Calculated properties

Q: What does PBEsol give for tetragonal Ba<sub>2</sub>Sr<sub>2</sub>Pd [P4/mmm]?
A: The elastic tensor component C<sub>33</sub> is 36.75 GPa, the elastic tensor component C<sub>44</sub> is 9.26 GPa, the directionally averaged bare plasma frequency is 2.535 eV, the intraband plasma energy for polarisation parallel to the basal plane is 2.654 eV, the Drude plasma energy ħω_p along the c axis is 2.278 eV and the bulk resistivity × MFP, directional mean is 30.44 10⁻¹⁶ Ω m².